amorphous InGaZnO4 of low density (4.75 g/cm³), Ga atom (bonded to 3 O; to 4 O without the defect; 1.74 Å from the defect) at an O vacancy (charge 0; the missing O was bonded to 2 In and 1 Ga; nearest metals In at 1.7 Å, Ga at 1.7 Å, In at 1.8 Å, Zn at 3.4 Å and In at 3.8 Å)
functional: r2SCAN
remark: not checked against measurements; a learned potential made the glass; with the core hole its sign may differ
initial-state contribution to the Ga 1s binding energy shift from the average over Ga atoms in the defect-free film: 0.54 eV
initial-state Ga 1s core-level shift (CLS) from the same atom's binding energy in the pristine structure: 0.78 eV